Simulation summary

According to r²SCAN+U, MnOF (C2/m, #12) has an elastic constant C11 of 148 GPa, an elastic constant C12 of 13.3 GPa, an elastic constant C13 of 73.3 GPa, an elastic constant C22 of 446 GPa, an elastic constant C23 of 108 GPa and an elastic constant C33 of 290 GPa.
At the r2SCAN meta-GGA level, CsCdScF6 (Imma) shows a first-neighbor distance r(Sc–F) of 2.00 angstrom, a first-neighbor distance r(Cd–F) of 2.18 angstrom and a first-neighbor distance r(Cs–F) of 3.08 angstrom.
At the r2SCAN meta-GGA level, the platinum palladium antimonide Pt2PdSb (P4/mmm, #123) shows a worst-axis ρ0λ of 14.1 ×10⁻¹⁶ Ω m².
According to r2SCAN meta-GGA, FeAuAl2 (P4/mmm) has a lightness (L*) of 78, an a* coordinate in CIELAB color space of 5, a CIELAB yellow-blue coordinate b* of 2 and a CIELAB chroma of 5.
At the r2SCAN meta-GGA level, the barium silver germanide BaAg4Ge2 (Cmmm, #65) shows a formation energy of -0.22 eV atom⁻¹.
At the r²SCAN + SOC level, the sodium copper hafnium sulfide NaCuHfS3 (Cmcm, #63) shows a valence-band spin splitting of 0.00 meV, a VB spin-splitting coefficient α of 0.00 eV Å, a SOC-induced conduction-band spin splitting of 0.00 meV and a spin-splitting parameter α of the conduction band of 0.00 eV Å.
At the r2SCAN meta-GGA level, Ta2Pt3Zn (P4/mmm) shows a worst-axis ρ0λ of 13.1 ×10⁻¹⁶ Ω m².
At the r2SCAN meta-GGA level, Y4Mg3Ru2 (P2/m) shows a reflectance at 450 nm of 53 %, a reflectance at 550 nm of 53 %, a reflectance at 633 nm of 58 % and a reflectance at 650 nm of 58 %.
According to r2SCAN meta-GGA, SrPtZn2 intermetallic (Cmcm, #63) has an average QTAIM charge of Sr of 1.37 e, an average QTAIM charge of Pt of -1.42 e and an average QTAIM charge of Zn of 0.02 e.
At the r2SCAN meta-GGA level, SrAg2ZrF8 (Pmmm) shows a calculated bandgap energy of 2.94 eV.
According to r2SCAN meta-GGA, GaTa2V2Se8 (Imm2) has a formation energy of -0.95 eV atom⁻¹.
At the r2SCAN meta-GGA level, the lanthanum ruthenium boride LaRu4B4 (P42/n, #86) shows a reflectance at 450 nm of 51 %, a reflectance at 550 nm of 50 %, a reflectance at 633 nm of 52 % and a reflectance at 650 nm of 52 %.